According to optB88-vdW, BaNbP2O8 in P-3m1 has a near-Fermi-level density of states (DOS, window half-width ≈ 0.4 eV) of 0.379 states/eV per atom.

According to DFT-r2SCAN, a neutral B interstitial in PtAgBi2O6 in R3 (30-atom cell) has a near-Fermi-level density of states (DOS, window half-width ≈ 0.4 eV) of 0.010 states/eV per atom.

At the DFT-r2SCAN level, CuCd3Ca4O8 in I4/mmm, #139 shows a near-Fermi-level density of states (DOS, window half-width ≈ 0.4 eV) of 0.169 states/eV per atom.

At the AM05 level, Ca5Ge3O in Fmmm, #69 shows a near-Fermi-level density of states (DOS, window half-width ≈ 0.4 eV) of 0.542 states/eV per atom.

According to DFT-r2SCAN, PbO2 (lead(IV) oxide) in Pnma, #62 has a near-Fermi-level density of states (DOS, window half-width ≈ 0.4 eV) of 0.537 states/eV per atom.

At the DFT-HSE06 level, MoTa2Zr2C5 in C2/m, #12 shows a near-Fermi-level density of states (DOS, window half-width ≈ 0.4 eV) of 0.221 states/eV per atom.

According to TASK, W-site Zr in Cr2WV in P4/mmm, #123 (1 out of 8) (remark: doubtful: the average over energy may be far from the value at the Fermi level itself, and can even change the other way) has a near-Fermi-level density of states (DOS, window half-width ≈ 0.4 eV) of 0.654 states/eV per atom.

According to GFN1-xTB (tight binding), Mo6CaS8 in R-3, #148 has a near-Fermi-level density of states (DOS, window half-width ≈ 0.4 eV) of 0.688 states/eV per atom.